DFT results

According to PBEsol ΔSCF on r2SCAN+rVV10 geometries, a B atom (in a molecule with no bond to the surface; bonded to 3 N) of intact adsorbed B(NMe2)3 on α-cristobalite SiO2(101) with 4.9 single silanols per nm² (coverage 0.61 per nm²) (remark: its lab check passed, but had no case like this) has a B 1s binding energy (referenced to the vacuum level of the adsorbate-free surface, calibrated to one measured line) of 196.22 eV. According to r2SCAN with HSE06 band edges + a polaron self-interaction correction, Li on Ga's site in GaAl7N8 in Cm (an ordered alloy) (remark: such peaks were too low in GaN) has a vertical emission energy for radiative electron capture by the -1 state of 2.33 eV. According to DFT (r2SCAN), a Zn atom (bonded to 4 O; 2.48 Å from the defect) at interstitial H (charge +1; as a hydroxyl; nearest metals Zn at 2.4 Å, Zn at 2.5 Å, Zn at 2.7 Å, Zn at 2.8 Å and Ga at 3.1 Å) in amorphous In-Ga-Zn oxide (In:Ga:Zn = 3:1:2) (remark: not checked against measurements; a learned potential made the glass; without the cell's charged background, about 0.2 eV higher per unit of positive charge; with the core hole its sign may differ) has a Zn 1s BE shift (initial state only) vs. mean Zn BE of the defect-free film of 0.32 eV and a Zn 1s binding energy shift in the initial-state approximation, relative to the same atom without the defect of -0.10 eV. According to DD-PBE0 on HSE06 geometries, Si-site Os in β-trisilicon tetranitride in P6_3/m (defect charge +2, total spin 1, approximate point group Cs) (remark: the ground state is unsure) has a total net spin on nitrogen atoms of 0.87 electrons, a total net spin on osmium atoms of 1.05 electrons and a total net spin on silicon atoms of 0.09 electrons. At the r2SCAN+rVV10 level, O-deficient orthorhombic Pca2_1 HfO2 with uncompensated vacancies on 3.12% of the O sites ((111) film strained +2% biaxially, Hf32O62 model cell, uniform switching in which each polar layer turns spacer and each spacer turns polar) (remark: another path to the same state is lower) shows a saddle-point volume per cation site of 35.19 Å^3 and a calculated bandgap (at the transition state) of 1.75 eV. At the hybrid DFT (HSE06) level, H interstitial defect in amorphous SnO2 (site average) (remark: a learned potential made the glass; not checked against measurements) shows a minimum activation energy for a single proton jump to another O, charge state +1 of 0.61 eV. At the harmonic transition-state theory on optB88-vdW//rev-vdW-DF2 level, the reaction MoO(PhEt)* → Mo(PhEt)* + O* on Mo(321) precovered with 13.2 O per nm² (1.67 nm² cell, PhEt: ethylbenzene) (remark: the same calculation in rev-vdW-DF2 missed its lab check on clean surfaces' barriers; the layer has a lower arrangement that the search missed; the barrier may be too high, as the path starts above the reactants' lowest state; may be too fast, as any rise to the separated fragments isn't counted) shows a log10 of the rate constant of the forward reaction in s⁻¹ at 200 °C of -6.6, a log10 of the rate constant of the forward reaction in s⁻¹ at 300 °C of -3.1 and a log10 of the rate constant of the forward reaction in s⁻¹ at 400 °C of -0.7. According to DFT (r2SCAN), interstitial Na in Ti2AlN in P63/mmc has a Na magnetic moment of 0 μB, a defect relaxation volume of 17.3 Å^3, a shortest sodium-aluminum distance of 2.34 Å and a shortest sodium-titanium distance of 2.49 Å. At the ωB97M-V/C-PCM//B3LYP-D4 level, Si–O bond cleavage in Si(OSiH3)(OH)2-OSiH3 (a cluster model of SiO2) by H3PO4 in aqueous solution (A-type (associative) path, +1 explicit H2O, 1 M etchant) (remark: this method missed its lab check) shows a G(reactant complex) − G(separated reactants) at 25 °C of 12.8 kJ mol⁻¹, a G_rel of the 1st TS (forming Si–O bond, 25 °C, zero at separated reactants) of 41.1 kJ mol⁻¹, a Gibbs free energy of the first intermediate (adduct) relative to the separated reactants at 25 °C of 35.3 kJ mol⁻¹, a ΔG‡(TS2, H transfer) measured from the separated reactants at 25 °C of 82.6 kJ mol⁻¹, a G_rel of intermediate 2 (adduct, 25 °C, reference: reactants at infinite separation) of 60.2 kJ mol⁻¹ and a relative Gibbs energy of TS3 (Si-O scission, 25 °C, separated reactants = 0) of 59.1 kJ mol⁻¹. According to HSE06 on r2SCAN geometries, a Zn atom (neighbours O at 1.91, 1.99, 2.00 and 2.07 Å; nearest metal Ga at 2.96 Å; 2.43 Å from the defect) at interstitial H (charge +1; as a hydroxyl; nearest metals Zn at 2.3 Å, Zn at 2.4 Å, Zn at 2.5 Å, Zn at 2.6 Å and In at 2.8 Å) in amorphous In-Ga-Zn oxide (In:Ga:Zn = 1:3:6) (remark: such values missed their lab check; a learned potential made the glass; includes a lasting rearrangement of the glass) has a ⁶⁷Zn quadrupole coupling constant (C_Q) of 15.9 MHz and a quadrupolar asymmetry parameter η_Q of 0.35. According to TASK, B substituting for C close to the interface of SiO2 with the polar 4H-SiC surfaces (SiO2 on silicon-face (0001) 4H-SiC, site in the SiC 1.3 Å away from interface 1, with 4 nearest-neighbour Si) (remark: one site in one model; the same calculation in HSE06 missed its lab check) has an ε(0/-1) − E_VBM, 4H-SiC of 0.45 eV. According to DD-PBE0 on HSE06 geometries, O-site N paired with Mg-site Ti in magnesium monoxide in Fm-3m (charge +2, spin 1/2, about C2v symmetry, nucleus: N with 1 Ti at 2.00 Å and 5 Mg at 2.18 to 2.25 Å, part of the defect and with the most spin) has an isotropic part of the nitrogen-14 hyperfine tensor of 13.8 MHz, a nitrogen-14 anisotropic hyperfine parameter (A∥ − a)/2 of 35.1 MHz, an e²Qq/h (¹⁴N) of 6.37 MHz and a spin-up minus spin-down electron count in the atom's Voronoi cell of 0.784 electrons.